- rhombohedral gallium aluminum oxide (GaAlO3) (No. 148), (0001) face, d_slab = 13.3 Å: HSE06@PBE electron affinity χ 2.37 eV
- hexagonal LaCl3 (No. 176), Se-on-Cl substitution, 1 of 18 replaced: PBEsol (remark: doubtful: it includes the strain energy of another functional's geometry) substitution energy 3.08 eV
- HfGeSi4N8 (Pm): PBEsol hole effective mass (harmonic mean over directions) 1.273 mₑ
- monoclinic SiGe (No. 8): PBE a-axis lattice constant 13.16 Å, b lattice parameter 3.967 Å, c 9.713 Å
- monoclinic Ga3AsPN (No. 4): LDA volume per atom 17.1 Å³ per atom
- ferroelectric NaNO2, (010) face, d_slab = 5.5 Å: HSE06@PBE electron affinity χ 3.12 eV
- rhombohedral Re4As6S3 (No. 160), vanadium-on-Re substitution (next to 3 As, 3 Re and 3 S), 1 of 8 replaced: PBE electronic density of states near the Fermi level (within about 0.4 eV) 0.282 states/eV per atom
- rhombohedral Cd5S4Se (No. 160), (11-20) face, d_slab = 4.2 Å: HSE06@PBE calculated electronic band gap 2.90 eV
- fluorite-type NiSi2, (111) face, d_slab = 9.3 Å: PBE calculated electronic band gap 0.00 eV
- Ge6Se7S5 (P1): LDA (remark: doubtful) hole effective mass (harmonic mean over directions) 2.521 mₑ
- zinc-blende ZnSe (No. 216): HSE06@PBE calculated electronic band gap 2.30 eV; vs experiment: band gap = 2.58 eV (sphalerite, at Γ)
- hexagonal niobium molybdenum nitride (Nb5MoN6) (No. 187): PBE (remark: doubtful: it includes the strain energy of another functional's geometry) formation energy -0.95 eV per atom
- B20 NiSi (P213), (001) surface, 4.5 Å film: WC electronic density of states near the Fermi level (within about 0.2 eV) 0.393 states/eV per atom
- beta-InSe, ultrathin sheet, 3L: PBE+D3 valence band maximum below the vacuum level 5.51 eV
- Ge2SiN4 (Imma), neutral Ge-on-Si antisite, 28-atom cell: PBE average outward displacement of the defect's nearest neighbors 0.070 Å, largest displacement of a host atom 0.084 Å
- rhombohedral La2Hf3CN4 (No. 166): PBEsol formation energy -1.62 eV per atom
- ferroelectric LiNbO3 (No. 161): WC calculated electronic band gap 3.49 eV; vs experiment: optical gap = 3.8 eV (single crystal, onset of fundamental absorption, approximate)
- monoclinic GeSiO4 (No. 14), (001) face, d_slab = 9.4 Å: SevenNet-0 (machine-learned potential) γ_surf 1.37 J/m2
- tetragonal Sr4HfZrTi2O12 (No. 139): PBE0 (remark: doubtful: it includes the strain energy of another functional's geometry) energy of mixing ΔE_mix (reference states: Sr2HfTiO6 and Sr2ZrTiO6, both in space group P4/mmm) 0.064 meV per atom
- monoclinic HfTiSe2Te2 (No. 10), ultrathin sheet, 2L: PBE+D3(BJ) cleavage energy E_cl 0.55 J/m2
- orthorhombic niobium tungsten molybdenum silicide (NbWMoSi6) (No. 42): r²SCAN a-axis lattice constant 4.569 Å, b lattice parameter 7.927 Å, c 13.70 Å
- InGaS3 (R3c), (11-20) surface, 9.5 Å film: r²SCAN mean nearest-neighbour (NN) spacing 2.315 Å, film thickness (nucleus to nucleus) 9.382 Å, shortest interatomic distance 2.208 Å
- tetragonal Hf3TiC2N2 (No. 99): PBE a-axis lattice constant 3.218 Å, c 9.056 Å, theoretical density 11.25 g/cc, mean nearest-neighbour (NN) spacing 2.200 Å, shortest interatomic distance 2.105 Å
- 4H-Ge, (0001) face, film thickness: 13.2 Å, termination: H: PBEsol electron affinity χ 4.08 eV